Calculated properties

crystal, space group, system, method, result
ScFe6Sn6, P6/mmm, -, PBE, magnetic moment 0.96 μB/atom
In2Ga2SSe3, R3m, "+1.6% biaxial strain in the (0001) plane, other dimensions held", PBE+D3(BJ), mean distance to the nearest neighbour 2.559 Å; shortest distance from Se to its first shell of neighbours 2.523 Å; longest distance from Se to its first shell of neighbours 2.636 Å